Sc2SeS (space group No. 194), substitutional Br on the Se site (BrSe), 1 in 8 | MS-B86bl | density of states within about 0.4 eV of the Fermi level: 0.412 states/eV per atom
NbCrTe5 (space group P21/m) | DFT-PBEsol | calculated band gap: 0.0 eV
ScTiRh (space group No. 129) | HISS | density of states within about 0.4 eV of the Fermi level: 0.437 states/eV per atom
Ti2CrIr (space group No. 123), substitutional Pt on the Ir site (PtIr), 1 in 8 | DFT-PBEsol | substitution energy: 0.2 eV
MgCd6ZnSe8 (space group No. 119), substitutional S on the Se site (SSe) (next to 3 Cd and 1 Mg), 1 in 16 | SevenNet-l3i5 (machine-learned potential) (remark: doubtful) | substitution energy: -0.1 eV
Zr2TiSe3Te3 (space group No. 8) | SCAN+rVV10 | density of states within about 0.4 eV of the Fermi level: 0.281 states/eV per atom
MgSiO3 post-perovskite (space group Cmcm), B substituting for Si, 1 in 12 | r²SCAN+D3(BJ)-ATM | substitution energy: 5.3 eV
MoPt2Ge3 (space group Pmc21), (110) surface, 10.1 Å film | SOGGA | density of states within about 0.2 eV of the Fermi level: 0.440 states/eV per atom
Ba4Cu4TeSSe4 (space group No. 2) | DFT-HSE06 | calculated band gap: 1.8 eV
Na3TeF (space group No. 166), substitutional As on the Te site (AsTe), 1 in 7 | DFT-PBEsol | net spin moment of the cell: 1 μB | largest spin moment on one atom: 0.218 μB
LaYb3S6 (space group No. 11), substitutional As on the S site (AsS) (site 1 of 6), 1 in 24 | DFT-r2SCAN | mean distance from the doped site to its 4 nearest neighbours: 2.442 Å | change in volume per atom: 2.523 %
half-Heusler TiPtGe, substitutional Cr on the Ti site (CrTi), 25% Cr | DFT-HSE06 | net spin moment of the cell: 2 μB | largest spin moment on one atom: 3.261 μB
AuAg8 (space group I4/mmm) | DFT-HSE06 | density of states within about 0.2 eV of the Fermi level: 0.221 states/eV per atom
CaAuZn2, (010)-oriented film, about 10 Å thick (on the ordered crystal's own axes) | DFT-PBEsol | density of states within about 0.2 eV of the Fermi level: 0.570 states/eV per atom
cubic antiperovskite Ca3GeO (space group No. 221), substitutional Cu on the Ca site (CuCa), 1 in 21 | DFT-PBEsol | substitution energy: 2.8 eV
Ti7Nb3Ga3Sb3 (space group No. 189), neutral missing Ti atom (VTi) (15-fold site), 32-atom cell, from the pure elements | PET-OMat-S (machine-learned potential) | formation energy: 1.6 eV
W2MoVS8 (space group No. 44), substitutional As on the S site (As_S) (site 3 of 4), 1 in 16 | r²SCAN-L | density of states within about 0.4 eV of the Fermi level: 0.445 states/eV per atom
SrLa4Te5 (space group No. 139) | MACE-MPA-0 (machine-learned potential) | shear modulus (Hill average): 23.37 GPa | Young's modulus (Hill average): 60.60 GPa | elastic constant C11: 80.64 GPa | elastic constant C12: 57.36 GPa | elastic constant C13: 10.93 GPa | elastic constant C33: 127.0 GPa
MgLa2P2, (100)-oriented film, about 12 Å thick (on the ordered crystal's own axes) | DFT-PBEsol | work function: 2.9 eV
Ca3CrN3 (space group No. 63), (001) face, 5.0 Å film | DFT (LDA) | largest spin moment on one atom: 0.330 μB
Ta2Pd9Te (space group No. 123), substitutional vanadium on the Ta site, 1 in 4 | DFT-r2SCAN | density of states within about 0.4 eV of the Fermi level: 0.417 states/eV per atom | spin polarisation near the Fermi level: 20.88 % | net spin moment of the cell: 1.993 μB | largest spin moment on one atom: 1.903 μB
Cr2GaSe4 (space group No. 227), neutral Ar interstitial defect (Ar_i), 28-atom cell | DFT-HSE06 | density of states within about 0.4 eV of the Fermi level: 0.166 states/eV per atom | spin polarisation near the Fermi level: 74.52 % | net spin moment of the cell: 25.56 μB | largest spin moment on one atom: 3.374 μB
Au4Cu2Zn3 (space group No. 12) | WC | density of states within about 0.4 eV of the Fermi level: 0.276 states/eV per atom
NiAg2Al3 (space group P-6m2), neutral Al vacancy (3-fold site), 24-atom cell | DFT-PBEsol | density of states within about 0.4 eV of the Fermi level: 0.358 states/eV per atom
Zn2Cd2S3Se (space group No. 25) | DFT-PBEsol | shear modulus (Hill average): 23.14 GPa | Young's modulus (Hill average): 62.21 GPa | Poisson's ratio (Hill average): 0.344 | longitudinal speed of sound in a polycrystal: 4.473 km/s | transverse speed of sound in a polycrystal: 2.182 km/s | elastic Debye temperature: 257.9 K
Sn2Ge3SeTe4 (space group No. 160), (11-20) face, 8.7 Å film | DFT (LDA) (remark: doubtful: it includes the strain energy of another functional's geometry) | surface energy: 0.4 J/m2
AgAuSn8 (space group P2/c) | DFT-PBEsol | density of states within about 0.4 eV of the Fermi level: 0.428 states/eV per atom
NiHfP2 (space group No. 129), neutral C interstitial defect (C_i), 32-atom cell, from the pure elements | DFT-r2SCAN | formation energy: 3.5 eV
LaNi3GaB (space group No. 162), neutral antisite Ni on the B sublattice (NiB), 36-atom cell | DFT-HSE06 | density of states within about 0.4 eV of the Fermi level: 0.445 states/eV per atom
KBaSb (space group No. 216) | PET-MAD-S 1.6 (machine-learned potential) | formation energy: -1.0 eV/atom
Ba2CaYTe4 (space group P2/m), neutral Ca-on-Y antisite, 32-atom cell, from the pure elements | DFT-HSE06 (remark: doubtful: it includes the strain energy of another functional's geometry) | formation energy: -0.7 eV
Ca3Y3AgS8 (space group No. 166), neutral missing Y atom (VY), 30-atom cell, from the pure elements | PET-OMat-S (machine-learned potential) | formation energy: 5.5 eV